First-principles data

## 4H-CSi, carbon–carbon complex (CSi–CSi), 4H polytype, charge +1, C1 symmetry, local vibrational mode: the highest of 5
r2SCAN results
remark: may lie within the host's longitudinal optical band
harmonic wavenumber: 1002 cm⁻¹
harmonic wavenumber for ¹²C → ¹³C isotopic substitution at both C sites of the defect: 982 cm⁻¹

## α-quartz SiO2(10-10) covered with vicinal silanols at a density of 7.6 nm⁻², band of the O-H stretch of hydrogen-bonded OH bonded to Si (the higher in wavenumber of 2 such; one mode per cell) at the reacting site after the step O-H* + HfCl4 → O-HfCl3* + HCl, simulation cell of 1.3 nm²
rev-vdW-DF2 results
remark: such values missed their lab check in r2SCAN+rVV10; the product may have lower forms
harmonic wavenumber: 3411 cm⁻¹

## a-InGaZnO4 (6.9 OH/nm²), loss peak (mostly the O-H stretch of hydrogen-bonded OH bonded to Ga and In) in the infrared difference spectrum (after less before, reacting groups only, field normal to the surface, 20 cm-1 line width) of the step O-MoO2Cl* + H2O → O-MoO2(OH)* + HCl (earlier: MoO2Cl2 binds at O-H and loses Cl as HCl), simulation cell of 1.2 nm²
r2SCAN+rVV10 results
remark: such values missed their lab check in r2SCAN+rVV10; one small patch, and a learned potential made the glass; the product may have lower forms
harmonic wavenumber: 3372 cm⁻¹

## clean (111) surface of iridium, band of the rock of CH3 bonded to N (the 3rd highest in wavenumber of 3 such; 5 modes per cell) at the reacting site after the step Ti(NMe2)4 → Ti(NMe2)3* + NMe2*, simulation cell of 1.0 nm²
rev-vdW-DF2 results
remark: such values missed their lab check in r2SCAN+rVV10; the product may have lower forms
harmonic vibrational frequency (intensity-weighted average): 1041 cm⁻¹

## α-Al2O3(0001) (hydroxylated, bridging OH: 15.3 nm⁻²), band of the rock of CH3 bonded to C (mixed with the twist of CH2 bonded to C and Zn; the higher in wavenumber of 2 such; one mode per cell) at the reacting site after the step O-SiMe3* + ZnEt2 → O-ZnEt* + SiMe3Et (earlier: SiMe3(NMe2) binds at O-H and loses NMe2 as HNMe2), simulation cell of 1.4 nm²
PBEsol results
remark: such values missed their lab check in r2SCAN+rVV10; another conformer than in r2SCAN+rVV10; the product may have lower forms
harmonic wavenumber: 1202 cm⁻¹

## bare TiN(100), band of the rock of CH3 bonded to Si (the highest in wavenumber of 3 such; 3 modes per cell) at the reacting site after the step SiMe3Cl → SiMe3* + Cl*, simulation cell of 1.2 nm²
rev-vdW-DF2 results
remark: such values missed their lab check in r2SCAN+rVV10; the product may have lower forms
harmonic vibrational frequency (intensity-weighted average): 823 cm⁻¹

## wurtzite AlN (P6_3mc, hexagonal), nitrogen–zirconium complex (N_i–Zr_Al), charge -2, Cs symmetry, local vibrational mode: the highest of 3
RPBE at r2SCAN's lattice results
ω_harm (72-site cell, 1 k-point): 1050 cm⁻¹

## clean (110) surface of molybdenum, band of the C-O stretch of O bonded to C and two Mo (the higher in wavenumber of 2 such; one mode per cell) at the reacting site after the step W(CO)6 → W(CO)5* + CO*, simulation cell of 1.1 nm²
PBEsol results
remark: such values missed their lab check in r2SCAN+rVV10; the product may have lower forms
harmonic wavenumber: 1351 cm⁻¹